Compound  Space group  System  Method  Remark  Result
SiAs  -  ultrathin sheet  r²SCAN  -  conduction band minimum below the vacuum level 3.68 eV
GaNiMnNb  F-43m  -  DFT-LDA  -  mean density of states in a window of roughly ±0.4 eV centred on EF 0.859 states/eV per atom
LaGaSe2  Cmcm  (110) surface, 8.2 Å film  r²SCAN  -  surface energy γ 0.54 J/m2
CdZn2Se2Te  P3m1  -  r²SCAN  -  enthalpy of formation -0.71 eV/atom
Pt2W5Ta  P-4m2  -  r²SCAN  -  ρ_calc 19.32 g/cm3; average nearest-neighbor distance ⟨dNN⟩ 2.586 angstrom; a-axis length 5.036 angstrom; c 5.051 angstrom; average bond length from W to its 14 closest atoms 2.929 angstrom; average bond length from Ta to its 14 closest atoms 2.934 angstrom
CuBaTeO6 (11-20)  P312  10.3 Å thick film  r²SCAN  -  surface energy γ 1.00 J/m2
ZnPS3  -  ultrathin sheet  HISS  -  conduction band minimum below the vacuum level 2.79 eV
CuIn4AlO8  F-43m  neutral O vacancy (next to 1 Al), 28-atom cell, from the pure elements  r²SCAN  -  defect formation enthalpy ΔHf 4.17 eV
Cu6NiCo  R3m  -  PET-OMat-S (machine-learned potential)  without LO-TO splitting  highest-frequency Γ mode without LO–TO splitting 282 cm^-1
BiAuPd14  P4/mmm  neutral vacant Pd site (Va_Pd) (site 5 of 5), 32 atoms per supercell, pure elements as reference  HSE  doubtful: it includes the strain energy of another functional's geometry  defect formation enthalpy ΔHf 1.09 eV
FeWMn6  Amm2  -  GGA-PBEsol  doubtful  average volume per atom 11.4 Å^3/atom
Mg2Zn4GeO8  I4/mmm  -  SCAN+rVV10  -  enthalpy of formation -2.08 eV/atom
Mg17Ba2  R-3m  Ba-site K (K_Ba), site fraction 1/4  DFT-LDA  doubtful: it includes the strain energy of another functional's geometry  ΔE_sub 1.21 eV
Hf2S3 (010)  C2/m  5.3 Å thick film  HSE03  doubtful: it includes the strain energy of another functional's geometry  surface energy γ 0.62 J/m2
Zr2PtGa2  P4/mbm  (100) surface, 16.2 Å film  HSE  -  work function φ 3.53 eV
SrCrF5  C2/c  Cl substituting for F (site 3 of 3), 1 in 20  SCAN+rVV10  -  total spin magnetic moment of the cell 12 Bohr magnetons; largest local magnetic moment (spin contribution) 2.826 Bohr magnetons
phi-AgIn2  I4/mcm  Ga substituting for Ag, 1 in 8  HSE  -  ΔE_sub 0.17 eV
Al4Ga4NP7  P1  Ga-site Cd (Cd_Ga) (site 1 of 4), site fraction 1/8  r²SCAN  doubtful: the moment doesn't fit the electron count, so bands are partly filled on this k-mesh  total spin magnetic moment of the cell 0.556 Bohr magnetons; largest local magnetic moment (spin contribution) 0.123 Bohr magnetons
TiCu5In2  P4/mmm  -  HSE  -  mean density of states in a window of roughly ±0.4 eV centred on EF 0.316 states/eV per atom
Hg3Zn2SeTe4  Imm2  (010) surface, 8.9 Å film  HSE  -  surface energy γ 0.18 J/m2
Ir6MnTi5  P2/m  -  GGA-PBEsol  not the ground state  min. internuclear distance 2.618 angstrom
PtTi  P4/mmm  neutral vacant Pt site (Va_Pt), 32-atom simulation cell, Ti-rich chemical potentials  HSE  doubtful: it includes the strain energy of another functional's geometry  defect formation enthalpy ΔHf 1.62 eV
AlInS3  R3c  -  GW (G0W0 from PBE)  -  theoretical Eg 2.45 eV
InCuS2 (100)  Pnma  12.8 Å thick film  HSE  -  surface energy γ 0.23 J/m2
Sn2SrSe3 (110)  Pmc2_1  11.3 Å thick film  HISS  -  conduction band minimum below the vacuum level 3.16 eV
SnSeTe  C2/m  (100) surface, 17.5 Å film  rMGGAC  -  work function φ 5.12 eV
NiCo2 (001)  I4_1/amd  20.7 Å thick film  HSE  doubtful: the run may have ended in a false, metastable or unconverged electronic or spin state  work function φ 4.22 eV
WSi2C3 (010)  Imm2  9.6 Å thick film  r²SCAN+SOC  doubtful: it includes the strain energy of another functional's geometry  surface energy γ 1.46 J/m2
Ba2HoTaO6  Fm-3m  -  GGA-PBEsol  -  a-axis length 8.401 angstrom
Zr2HfS3Te3  P1  S-site Cl (Cl_S) (next to 2 Hf and 1 Zr), site fraction 1/12  HSEsol  -  mean density of states in a window of roughly ±0.4 eV centred on EF 0.197 states/eV per atom
AlGa4Rh  I4/mcm  -  r²SCAN  -  mean density of states in a window of roughly ±0.4 eV centred on EF 0.363 states/eV per atom
BiNa2Cs (10-11)  P-3m1  8.9 Å thick film  r²SCAN+SOC  doubtful: it includes the strain energy of another functional's geometry  surface energy γ 0.28 J/m2